Calculated properties

We ran rev-vdW-DF2//r2SCAN+rVV10 on the etch reaction PdCl2(s) + 2 Hacac(g) → Pd(acac)2(g) + 2 HCl(g) of crystalline PdCl2 (Pnnm) (remark: only r2SCAN+rVV10 has a lab check's verdict) and found that its overall reaction energy per removed atom is 1.38 eV.